Formula	Space group	Theory	Electron band mass [m_0]
Zn<sub>2</sub>Sn<sub>2</sub>GeO<sub>8</sub>	C2/m, monoclinic	mBJ	0.39